Formula	Space group	Case	Method	Remark	Result
Mo3S2Te4	P3m1	-	HSE06	doubtful: it includes the strain energy of another functional's geometry	enthalpy of formation -0.26 eV per atom
tetragonal Mg2SnSiAs4	I-4, No. 82	biaxially strained by -2% in the (100) plane	HSE06	-	c-axis lattice parameter 11.11 angstrom; density ρ 4.131 g cm⁻³; average nearest-neighbor distance ⟨dNN⟩ 2.439 angstrom; shortest Mg–X distance (X in the first shell) 2.583 angstrom; maximum distance from Mg to its first-shell neighbors 2.625 angstrom; lattice strain Δd/d0 of the (100) planes 2.047 %
CaHgGe	P63mc	-	LDA	-	enthalpy of formation -0.62 eV per atom
IrTi4Al5	P4/mmm	-	HSE06	-	density of states within about 0.2 eV of the Fermi energy 0.543 states/eV per atom
tetragonal UPS	P4/nmm, No. 129	-	BEEF-vdW	-	enthalpy of formation -1.28 eV per atom
orthorhombic CTe2	Pbcn, No. 60	-	LDA	-	atomic volume 29.1 A^3/atom
orthorhombic TaIr2	Cmmm, No. 65	uniaxially strained by -4.5% along [100]	PBEsol	-	density of states within about 0.2 eV of the Fermi energy 0.490 states/eV per atom; strain energy per atom 32.44 meV/atom; longitudinal stress in uniaxial tension (+) or compression (−) -14.86 GPa
rhombohedral Ni2AuSn4	R-3m, No. 166	under 16 GPa	r²SCAN	-	calculated energy band gap 0.00 eV
Na2AgAsS4	I-4	-	LAK	doubtful: it includes the strain energy of another functional's geometry	enthalpy of formation -0.73 eV per atom
Mg2HfIn	P4/mmm	-	HSE06	-	Debye characteristic temperature from elastic data 321.1 K
MnSnS3	P21/m	spins ferromagnetic	optB88-vdW	-	magnetic moment 0.81 μ_B/atom
rhombohedral Lu6TeO12	R-3, No. 148	using the Sc6TeO12 cell parameters	HSE06+BSE	-	real part of the complex refractive index at 589 nm with excitonic effects 1.998
C8H6Cl4	P-1	-	HSE06+D3(BJ)	-	calculated energy band gap 4.28 eV
ZnHg4S2Se3	I-4m2	-	SevenNet-l3i5 (machine-learned potential)	-	atomic volume 27.7 A^3/atom
orthorhombic Sr4TiGeO8	Cmmm, No. 65	-	rigid-ion Morse (force field)	-	bulk elastic modulus 124 GPa
tetragonal Ta6WPd	I4/mmm, No. 139	-	HISS	-	single-crystal elastic constant C33 263.5 GPa; single-crystal elastic constant C44 125.1 GPa; isotropic Poisson ratio (VRH) 0.325; vL (polycrystal) 4.629 km/s; vt (polycrystal) 2.355 km/s; Debye characteristic temperature from elastic data 303.8 K
MgCd2Hg2S5	R3m	at 4 GPa	PBEsol	-	atomic volume 23.2 A^3/atom
trigonal Sc3TiPd12	P-3m1, No. 164	-	HSE03	-	calculated energy band gap 0.00 eV
monoclinic Ba2CPNIBr	Pm, No. 6	-	HLE17	doubtful	directional harmonic mean hole mass ⟨1/mh*⟩⁻¹ 2.347 m_e
monoclinic Y2ScBiS6	C2/m, No. 12	-	B3LYP	-	calculated energy band gap 1.79 eV
orthorhombic ZnSiO3	Ibam, No. 72	uniaxial strain ∥ [001]: +2%, transverse dimensions constant	r²SCAN	-	calculated energy band gap 3.92 eV
C6H7ClO3	P1	-	TPSSh	-	calculated direct band gap 6.353 eV
cubic GeHfO3	Pm-3m, No. 221	-	PBEsol	doubtful: two programs disagree under PBEsol	enthalpy of formation -2.14 eV per atom
orthorhombic ZrRhGa	Pnma, No. 62	-	r2SCAN+SOC	-	density of states within about 0.4 eV of the Fermi energy 0.531 states/eV per atom; energy difference ΔE with respect to the P-62m phase 24.96 meV/atom